{"compound": "anatase TiO2", "space_group": "I41/amd", "method": "SevenNet-l3i5 (machine-learned potential)", "E − E(P6422) [meV atom⁻¹]": -39.71}
{"compound": "NbSi2", "space_group": "Fm-3m", "method": "PBE+rVV10L", "E − E(P6422) [meV atom⁻¹]": 941.4}
{"compound": "tetragonal WSi2", "method": "DFT (LDA)", "remark": "doubtful: it includes the strain energy of another functional's geometry", "E − E(P6422) [meV atom⁻¹]": -67.19}
{"compound": "rutile-type SiO2", "method": "BKS (force field)", "E − E(P6422) [meV atom⁻¹]": -62.14}